Calculated properties

[HSE06 on r2SCAN geometries] amorphous In-Ga oxide (In:Ga = 2:1), O atom (bonded to 2 In and 1 Ga; 2.99 Å from the defect) at an O vacancy holding one H (charge -1; as H on metal; the missing O was bonded to 4 In; nearest metals In at 2.1 Å, In at 2.2 Å, In at 2.3 Å, In at 2.4 Å and Ga at 2.7 Å) (remark: such values missed their lab check; a learned potential made the glass; it may ionize in a larger cell; metals trap two of the electrons, and in HSE06 such forms are almost never as stable as charge +1): quadrupole coupling C_Q of ¹⁷O = 4.79 MHz
[LAK on r2SCAN geometries] amorphous Ga-Zn oxide (Ga:Zn = 5:1), O atom (bonded to 3 Ga; 3.51 Å from the defect) at interstitial H (charge +1; as a hydroxyl; nearest metals Ga at 2.4 Å, Zn at 2.5 Å, Zn at 2.5 Å, Ga at 2.6 Å and Ga at 2.8 Å) (remark: such values missed their lab check; a learned potential made the glass): quadrupole coupling C_Q of ¹⁷O = 4.07 MHz